DFT results

hexagonal CsTi24Ta6Ga9C18O6 (P-62m) by r2SCAN meta-GGA => formation energy -1.17 eV/atom